{"compound": "hexagonal CoFeP", "space_group": "P-62m", "method": "DFT-r2SCAN", "ΔEf [eV atom⁻¹]": -0.30}
{"compound": "tetragonal Rh9NiV2", "space_group": "P4/mmm", "method": "DFT-r2SCAN", "closest V–Rh contact distance [angstrom]": 2.60, "smallest rhodium–rhodium separation d_min [angstrom]": 2.65, "closest Ni–Rh contact distance [angstrom]": 2.66}
{"compound": "monoclinic In7Rh4Y3", "space_group": "C2/m", "method": "DFT-r2SCAN", "spectral reflectance R(λ) at 450 nm [%]": 50, "spectral reflectance R(λ) at 550 nm [%]": 59, "spectral reflectance R(λ) at 633 nm [%]": 60, "spectral reflectance R(λ) at 650 nm [%]": 60}
{"compound": "trigonal SnPuCsI6", "space_group": "P312", "method": "r2SCAN+U", "average atomic basin volume of cesium from Bader analysis [Å³]": 42.5, "average atomic basin volume of plutonium from Bader analysis [Å³]": 23.2, "average atomic basin volume of tin from Bader analysis [Å³]": 25.5, "average atomic basin volume of iodine from Bader analysis [Å³]": 55.6}